At the transition-state theory on rev-vdW-DF2//r2SCAN+rVV10 level, the reaction O-[C5H13O2Si]* + Hf(NEtMe)4 → O-Hf(NEtMe)3* + [C5H13O2Si]NEtMe* (Hf(NEtMe)4 = tetrakis(ethylmethylamido)hafnium) at a full inhibitor layer of trimethoxy(propyl)silane (bound by Si(nPr)(OMe)3 + H* → SiC5H13O2* + CH4O; 2.5 per nm²), less one molecule per cell, on amorphous HfO₂ film surface with an areal OH density of 6.7/nm² (cell footprint 1.19 nm², gas pressure set to 10 Pa) (remark: not checked against measurements; a by-product's leaving isn't counted; an unconfirmed saddle; crowded by its periodic images; one patch of a glass that a learned potential made; other bonds change too; the product can fall back, so it assumes a further step that takes 1 s; with estimated vibrations) shows a log10 of the net rate per site in s⁻¹, ignoring competing reactions (150 °C) of -20.3, a log10 of the net rate per site in s⁻¹, ignoring competing reactions (250 °C) of -19.8 and a log10 of the net rate per site in s⁻¹, ignoring competing reactions (350 °C) of -19.5.
At the transition-state theory on r2SCAN+rVV10 level, the reaction [C2H3O2]* + RuCpEt(CO)2 → [C2H3O2]Ru(C5H5)Et(CO)* + CO (RuCpEt(CO)2 = dicarbonyl(cyclopentadienyl)(ethyl)ruthenium) at a full inhibitor layer of acetic acid (bound by AcOH + OH* → C2H3O2* + H2O; 3.4 per nm²) on amorphous SiO2 with 4.1 OH per nm² (1.45 nm² cell, gas at 10 Pa) (remark: not checked against measurements; an unconfirmed saddle; one patch of a glass that a learned potential made; the slab has a lower form; with estimated vibrations) shows a log10 of the prefactor of the reaction from the adsorbed state in s⁻¹ (250 °C) of 12.8 and a log10 of the rate constant of the reaction from the adsorbed state in s⁻¹ (250 °C) of -10.5.
According to transition-state theory on r2SCAN+rVV10, the reaction O-H* + MoO2Cl2 → O-MoO2Cl* + HCl at a full inhibitor layer of ethanol (bound by EtOH + OH* → C2H5O* + H2O; 3.4 per nm²) on amorphous MoO3 with 4.1 OH per nm² (a model of molybdenum's native oxide) (1.46 nm² cell, gas at 10 Pa) (remark: not checked against measurements; from a constrained structure, not a true saddle; one patch of a glass that a learned potential made; with estimated vibrations) has a log10 of the prefactor of the reaction from the adsorbed state in s⁻¹ (400 °C) of 13.2 and a log10 of the rate constant of the reaction from the adsorbed state in s⁻¹ (400 °C) of 5.8.
According to rev-vdW-DF2//r2SCAN+rVV10, the reaction C3H7O* + H2 → iPrOH + H* at a full inhibitor layer of isopropanol (bound by iPrOH → C3H7O* + ½ H2; 5.0 per nm²) on TiN (100), bare (in-plane cell area 1.78 nm²) (remark: r2SCAN+rVV10 missed its lab check on layers' densities and losses; the reference surface relaxed to a lower form) has a transition-state energy (relative to the separated reactants) of 0.66 eV, a largest barrier from a minimum on the path itself of 0.54 eV, a reaction energy (from the separated reactants to the adsorbed products) of 0.63 eV, a reaction energy (from the separated reactants to the separated products) of 1.49 eV and a desorption energy of the gaseous product of 0.86 eV.
At the transition-state theory on optB88-vdW//r2SCAN+rVV10 level, the reaction [C4H9S]* + MoO2Cl2 → Cl* + [C4H9S]MoO2Cl at a full inhibitor layer of butanethiol (bound by BuSH → C4H9S* + ½ H2; 7.0 per nm²) on bare Rh(111) surface (cell footprint 0.99 nm², gas pressure set to 10 Pa) (remark: not checked against measurements; a lower path may exist; an inhibitor lifts off the surface, over an unknown barrier; from a constrained structure, not a true saddle; includes a rearrangement of the surface; its electronic state is in doubt; r2SCAN+rVV10's magnetism here may be an artefact; the final products' energy is unknown; with estimated vibrations) shows a log10 of the net rate per site in s⁻¹, ignoring competing reactions (250 °C) of -44.6, a log10 of the net rate per site in s⁻¹, ignoring competing reactions (400 °C) of -34.6 and a log10 of the net rate per site in s⁻¹, ignoring competing reactions (550 °C) of -28.3.
At the RPBE//r2SCAN+rVV10 level, the reaction MoF6 → MoF4* + F* + F* (in which further bonds part too) on clean WC(0001) (W-terminated) (in-plane cell area 0.88 nm²) (remark: not checked against measurements; other bonds change too) shows a reaction energy (from the separated reactants to the adsorbed products, with the surface annealed) of -3.24 eV.
According to r2SCAN+rVV10, the reaction Hf(NMe2)4 → C8H23HfN4* + H* (by C-H scission; Hf(NMe2)4 = tetrakis(dimethylamido)hafnium) at a full inhibitor layer of pentanenitrile (bound by BuCN → C5H8N* + ½ H2; 2.5 per nm²) on bare Ru(0001) surface (in-plane cell area 1.57 nm²) has a Bader charge of the reacting Ru atom at the transition state of 0.08 e, a Bader charge of the reacting C atom at the transition state of 0.28 e and a Bader charge of the reacting H atom at the transition state of -0.09 e.
At the optB88-vdW//r2SCAN+rVV10 level, the reaction Ta(NtBu)(NMe2)3 → C10H26N4Ta* + H* (by C-H scission; Ta(NtBu)(NMe2)3 = (tert-butylimido)tris(dimethylamido)tantalum) at a full inhibitor layer of aniline (bound by aniline → C6H6N* + ½ H2; 2.7 per nm²), less one molecule per cell, on bare W(110) surface (in-plane cell area 1.48 nm²) (remark: not checked against measurements; its electronic state is in doubt) shows an activation barrier (from the adsorbed state) of 0.83 eV.